Simulation summary

formula & symmetry & functional & remark & result \\
\hline
Na$_{5}$Al(PO$_{4}$)$_{2}$F$_{2}$ & #147 & DFT-r2SCAN & - & atomic volume 11.5 Å³ per atom \\
Sc5Mg4Pt4 & I4/m & DFT-r2SCAN & - & DOS(E$_{F}$) (with SOC) 0.70 per eV per atom; binding energy per atom relative to free atoms (SOC included) 4.52 eV/atom \\
Na$_{2}$CrHfS$_{4}$ & #10 & DFT-r2SCAN & - & DOS(E$_{F}$) (with SOC) 0.27 per eV per atom; binding energy per atom relative to free atoms (SOC included) 4.40 eV/atom \\
LaRhGa$_{3}$ & #63 & DFT-r2SCAN & metallic, and in good metals electrons carry most of the heat & B/G 1.92; longitudinal acoustic velocity 4.69 km s⁻¹; speed of sound (transverse waves) 2.60 km s⁻¹; mean sound speed 2.90 km s⁻¹; characteristic Debye temperature Θ 321 K; minimum lattice thermal conductivity 0.76 W/m·K \\